Simulation summary

P21/c HfO2 with 6.25% of the cations replaced by Al, charge-balanced by O vacancies at 1.56% site concentration, film constrained in plane to the (111) net of the polar phase, biaxially strained by +2%, own lowest-energy orientation, alloy modeled by one Hf30Al2O63 SQS by r2SCAN+rVV10 → average dynamical charge of Al, Born (transverse) 3.37 e, average dynamical charge of Hf, Born (transverse) 5.11 e, average dynamical charge of O, Born (transverse) -2.54 e
vacancy of O at the head-to-tail 90° domain wall on (011) in polar orthorhombic (Pca21) HfO2, a twin that exchanges b and c, by the operation (a,c,b), charge 0, defect at (0.25, 0.75, 0.75) of the non-polar parent's cell, 3-fold O site, one defect per 74 Å² of wall by HSE06 on r2SCAN+rVV10 geometries (remark: not checked against measurements) → magnitude of the energy change of the defect from one domain to the other 0.000 eV
corundum (Al2O3), silver at the aluminum position, using elemental reference phases for the atomic chemical potentials by HSE06 (remark: not checked against measurements) → E_f(q = -2, EF = E_VBM) 17.05 eV
α-cristobalite SiO2(101) surface with 4.9 single silanol groups per nm², band of the C-C stretch of CH bonded to two C and Hf (mixed with the skeletal bend at HfH bonded to five C, N and O; the lower in wavenumber of 2 such; one mode per cell) at the reacting site after the step O-Hf(C5H5)(NMe2)2* → O-HfH(C5H5)(NMe2)* + MeN=CH2 (earlier: HfCp(NMe2)3 binds at O-H and loses NMe2 as HNMe2), 1.6 nm² supercell by rev-vdW-DF2 (remark: not checked against measurements; the product may have lower forms) → surface-normal component of the infrared intensity per cell 0.3 km/mol
ZrO2:Ba (Pca2₁, 3.12% cation-site substitution, 1.56% of O sites vacant for charge balance), (001) thin film under -3% epitaxial strain, equal biaxial, one Zr31BaO63 SQS supercell, single-domain, Cartesian 1 along the longest lattice vector of the polar cell, 3 along +P with fluorite as the zero of polarization by r2SCAN (remark: not checked against measurements) → elastic constant C44 88 GPa, elastic constant C55 94 GPa, elastic constant C66 135 GPa
single Cu atom adsorbed at the B step edge (triangular microfacet) of Au(111) by transition-state theory on PBEsol with r2SCAN+rVV10's prefactor (remark: the same calculation in r2SCAN+rVV10 missed its lab check on barriers; the prefactor is assumed, and may be tenfold off) → per-path rate constant for interlayer exchange down the step at 25 °C 7e+07 s⁻¹, per-path rate constant for interlayer exchange down the step at 100 °C 5.8e+08 s⁻¹, per-path rate constant for interlayer exchange down the step at 250 °C 6.5e+09 s⁻¹, per-path rate constant for interlayer exchange down the step at 400 °C 2.5e+10 s⁻¹
rutile TiO2 supercell (8 formula units) containing 1 oxygen vacancy and 2 Al substituting for Ti, (101) epilayer commensurately strained on IrO2, most stable atomic arrangement identified, sp. gr. P1, crystallographic axes of ideal rutile by LDA (remark: the same calculation in r2SCAN+rVV10 missed its lab check; r2SCAN+rVV10 missed a lab check of how strain shifts anatase's soft mode; undoped rutile TiO2 comes out much too soft) → a-axis soft-mode frequency 271 cm-1, wavenumber of the soft transverse optical phonon polarised along b 271 cm-1, frequency of the soft mode polarized along c 124 cm-1, soft-mode fraction of the ionic dielectric tensor component ε_ion,aa 0.10, soft-mode dielectric strength normalised to the sum over all polar phonons (E ∥ b) 0.12, fraction of the c-axis ionic permittivity due to the soft mode 0.14
an isolated pair of neutral Ga and Sb atoms, lowest electronic state found, head-on collision, by centre-of-mass energy by scalar-relativistic Hartree-Fock (remark: not checked against measurements) → r_min(E = 1 eV) 2.143 Å, r_min(E = 3 eV) 1.959 Å, r_min(E = 10 eV) 1.685 Å, r_min(E = 30 eV) 1.405 Å, r_min(E = 100 eV) 1.120 Å, r_min(E = 300 eV) 0.890 Å
wurtzite GaN alloyed with Gd at 16.7% of the cation sites, (0001) film, in-plane biaxial strain +1%, a single quasi-random Ga40Gd8N48 configuration, best (lowest) unconstrained path found for reversing P in 48 f.u. by r2SCAN+rVV10 (remark: 4f levels left out) → cell volume per cation at the saddle point 25.27 Å³, axial ratio c/a at the transition state 1.591, computed electronic band gap (at the transition state) 1.93 eV
bare TiN(100), reaction [C4H9O3P]H* + Ru(EtCp)2 → [C4H9O3P]Ru(EtCp)* + EtCpH (Ru(EtCp)2 = bis(ethylcyclopentadienyl)ruthenium) at a full inhibitor layer of butylphosphonic acid (bound by BuPO3H2 → PC4H10O3* + ½ H2; 5.6 per nm²), 1.78 nm² cell, gas at 10 Pa by transition-state theory on r2SCAN+rVV10 (remark: not checked against measurements; from a constrained structure, not a true saddle; its electronic state is in doubt; with estimated vibrations) → Arrhenius activation energy Ea with the adsorbed state as initial state, T = 250 °C 9.11 eV, log₁₀ of the Arrhenius prefactor for the surface reaction starting from the adsorbed state, in s⁻¹, at 250 °C 13.5, log10 k_fwd (k_fwd in s⁻¹, adsorbed reactant) at 250 °C -74.2
O hopping along the Cu/TiN coincidence interface (Cu(111) ∥ TiN(111), N-terminated), 4:3 lattice match, 30° rotation, strains of -2.4% and -2.4% in TiN by r2SCAN (remark: this method missed its lab check; an idealized interface) → interstitial O migration energy along [-101] 0.53 eV, interstitial O migration energy along [1-21] 0.53 eV
amorphous Ga-Zn oxide (Ga:Zn = 1:1), Zn atom (bonded to 4 O at 1.89 to 2.05 Å) (the higher in coupling of 2 such), defect-free, quenched sample 1 by r2SCAN (remark: such values missed their lab check; a learned potential made the glass) → ⁶⁷Zn NMR quadrupolar coupling parameter C_Q 23.7 MHz, ηQ 0.84
gas-phase abstraction Ni(tmeda)Cl2 + H → Ni(tmeda)Cl + HCl, tmeda: tetramethylethylenediamine by transition-state theory with Eckart tunneling on ωB97M-V//ωB97X-D3(BJ) (remark: not checked against measurements; in ωB97M-V at 300 °C it's limited by collisions, so only an upper bound; overstated, as the saddle lies below the reactants) → log10 of the reaction efficiency k/k_coll at 100 °C in the high-pressure limit 0.0, log10 of the reaction efficiency k/k_coll at 200 °C in the high-pressure limit 0.0, log10 of the reaction efficiency k/k_coll at 300 °C in the high-pressure limit 0.0, log10 of the reaction efficiency k/k_coll at 400 °C in the high-pressure limit 0.0
Cl-passivated Si(110), reaction SiCl2(g) + Cl* → SiCl3* (insertion in a surface bond) at a surface Si atom, surface cell area 1.25 nm² by RPBE//r2SCAN+rVV10 (remark: not checked against measurements; includes the strain of a crowded layer) → adsorption energy of the reactant before it reacts (negative values mean binding) 0.16 eV, product energy referenced to the separated reactants 0.19 eV
the gas-phase reaction MoOCl4 + Si(OCH3)(OSiH3)3 → MoO(CH3O)Cl3 + SiCl(OSiH3)3, second reactant: a molecular model of a methoxy group; surface modeled: silica by r2SCAN-D4//ωB97X-D3(BJ) (remark: not checked against measurements) → activation enthalpy at 298 K relative to the separated reactants on the singlet surface 44.1 kJ mol⁻¹
CH2NH adsorbed on Mo(321) by detailed balance with unit sticking on optB88-vdW//rev-vdW-DF2 (remark: the same calculation in rev-vdW-DF2 missed its lab check on binding energies) → log10(k_des/s⁻¹) at 200 °C -9.6, log10(k_des/s⁻¹) at 300 °C -4.9, log10(k_des/s⁻¹) at 400 °C -1.6
PH* → H* + P* on Si-terminated Mo3Si(110) by r2SCAN+rVV10//rev-vdW-DF2 (remark: the same calculation in rev-vdW-DF2 missed its lab check) → ETS − EIS, with the adsorbed reactant as initial state 0.23 eV
w-ZnO containing uncompensated V_O at 6.25% of the O sites, σ = 0, Zn48O45 supercell, monodomain by r2SCAN+rVV10 → clamped-ion piezoelectric constant e33 -0.69 C m⁻², internal-strain part of the piezoelectric stress constant e33 1.90 C m⁻², unrelaxed-ion elastic constant C33 307 GPa
gas-phase dissociation InMe(OiPr) → InMe + OiPr by PBE0-D3(BJ)//ωB97X-D3(BJ) (remark: not checked against measurements) → bond strength (BDE, 0 K) 1.87 eV
Al substituting for one Ta atom at a depth of 4.6 Å in Ta(110) by BEEF-vdW on rescaled rev-vdW-DF2 geometries (remark: the same calculation in rev-vdW-DF2 missed its lab check on pure metals) → substitution energy of Al for Ta relative to bulk Al and bulk Ta -0.33 eV
an O vacancy holding one H in amorphous In-Ga-Zn oxide (In:Ga:Zn = 1:1:4), mean over 3 sites with 1 Ga + 2 Zn around the site, Fermi level at the conduction band minimum, against ½O2 and ½H2 by HSE06 (remark: a learned potential made the glass; not checked against measurements; some of its traps are shallow in r2SCAN, and may ionise in a larger cell) → E_f (q = -1) 4.70 eV
aqueous reaction HF + [Si(OH)3(OIn(OH)3)]⁻ → Si(OH)4 + [InF(OH)3]⁻, in pure water, 1 M undissociated molecules, continuum solvation only by ωB97M-V/SMD//B3LYP-D4 (remark: checked against only a few measurements; the continuum hydrates HF too weakly; continuum solvation is poor at so high a charge) → reaction free energy at 25 °C -29.1 kJ mol⁻¹, Eel(products) − Eel(reactants) -12.7 kJ mol⁻¹
the gas-phase dissociative electron attachment e⁻ + RhCp(CO) → RhCp⁻ + CO by CCSD(T)//ωB97X-D3(BJ) (remark: not checked against measurements; some of this molecule's thresholds have a large triples correction; a ground state's spin is unsure) → thermochemical onset at 0 K 1.29 eV
tetragonal TiBaO3, carbon at the barium position by HSE06 (remark: the perfect host is probably unstable at 0 K; the host's gap is unsure) → E(+2/0) - E_VBM 3.29 eV, E_CBM - E(+2/0) 0.07 eV
7.6×10²⁰ cm⁻³ Sn-doped SiC (polytype 3C, F-43m, C-site dopant fraction 1.56%), neutral dopants on a regular lattice, r2SCAN cell of the dopant-free crystal, SOC off by TASK on r2SCAN geometries (remark: not checked against measurements) → M_rms·V_cell for dopant scattering of electrons (q = 1.44 Å⁻¹, states 0.00 eV from Ec) 110 eV Å³
beta-Si3N4, antimony at the silicon position, charge 0, spin 1/2, about Cs symmetry, nucleus: N with 2 Si at 1.70 to 1.71 Å and 1 Sb at 1.99 Å, 1.99 Å from the atom with the most spin by HSE06 (remark: this charge is never the stable one) → isotropic ¹⁴N hfcc 30.0 MHz, ¹⁴N dipolar HFCC A_dip (A∥ = A_iso + 2A_dip) 3.77 MHz, ¹⁴N quadrupole coupling constant e²qQ/h -2.66 MHz, quadrupolar asymmetry parameter ηQ 0.52, local spin population from Voronoi analysis 0.070 electrons, net s-electron spin within the atom's projector augmented-wave sphere 0.010 electrons
non-crystalline HfSiO4, reaction Hf-O + HCl → Hf-Cl + H-O of one molecule with one Hf-O bond, at one 2.11 Å bond picked as typical, with the attacked Hf bonded to 6 O, and the leaving O to 1 Si and 2 Hf at angles of 92° and 135° to the bond, with the molecule beside it, before it reacts by r2SCAN+rVV10 (remark: a learned potential made the glass) → atoms-in-molecules (AIM) charge on the Hf undergoing attack 2.69 e, net atomic charge of the leaving O from Bader analysis -1.49 e, net atomic charge of the molecule's Cl from Bader analysis -0.43 e, Bader charge q(H) of the transferred atom 0.42 e
O-vacancy defect in a-InGaZnO4 cooled at 270 K ps⁻¹, N = 168 atoms, sample 2 by HSE06 (relaxed in HSE06) (remark: a learned potential made the glass; not checked against measurements; corrected for the glass's own relaxation) → macroscopic migration barrier, highest saddle on the easiest long-range path minus deepest-site energy, q = +2 1.62 eV
gaseous WO2Br2⁻, doublet, anion of: dibromodioxotungsten by ωB97X-D3(BJ) → centre-to-ligand W–O distance 1.723 Å, centre-to-ligand W–Br distance 2.506 Å, bond angle ∠(Br–W–Br) 92 degrees, angle Br-W-O 112 degrees, bond angle ∠(O–W–O) 114 degrees
gas-phase reaction BiEt → Bi + Et by a collision-limit estimate on ωB97M(2)//PBE0-D3(BJ) (remark: not checked against measurements) → log10 k∞ (s⁻¹), upper bound, 200 °C -0.6, log10 k∞ (s⁻¹), upper bound, 300 °C 2.4, log10 k∞ (s⁻¹), upper bound, 400 °C 4.5
Mn substituting for Ru at the metastable form of the coincidence interface of RuAl(110) with O-terminated α-quartz SiO2(0001), 1 solute per 1.26 nm², 10:6 surface unit cell match, twist angle 0°, SiO2 strain 1.1% and -1% by RPBE (remark: the same calculation in r2SCAN missed its lab check; an idealized interface, with no sites tried inside the SiO2; the partner has distorted; the clean interface may be only metastable; the host has moments that may be an artifact; the interface was relaxed in a higher electronic state; the conductor would break within itself first; the fracture surfaces are metastable; the bare oxygen-rich face may have a lower form) → Rice-Wang change in work of separation per solute atom, solute on the RuAl fracture surface (negative if embrittling) 0.25 eV
O interstitial in amorphous In-Ga-O (In:Ga = 1:2), at a site where it rests at charge 0 as a peroxide ion, with O bonded to Ga at 1.90 Å, Ga at 1.97 Å, and O bonded to In at 2.15 Å, In at 2.26 Å, Fermi level at the conduction band minimum, against ½O2 by HISS (remark: a learned potential made the glass; not checked against measurements, and a related check on crystals missed; a single hole may be bound too weakly; one site in one model) → E_f (q = -1) -0.07 eV